DFT results

We ran r2SCAN on Al3Cu2Si3P8 [No. 81] and found that its cell volume per atom is 18.8 Å³/atom.